Crystal  System  Theory  Remark  Transition level above valence band of 4H-SiC (+3/+2) [eV]  Transition level above valence band of 4H-SiC (+2/+1) [eV]  Transition level above valence band of 4H-SiC (+1/0) [eV]
C vacancy with 4 N in place of 4 Si beside it near the interface of SiO2 on the polar faces of 4H-SiC  4H-SiC(0001) Si-face/SiO2, interface no. 1, 3.8 Å on the semiconductor side  DFT-r2SCAN  one site in one model; includes a wider rearrangement of the stack; the same calculation in HSE06 missed its lab check  0.01  0.56  1.53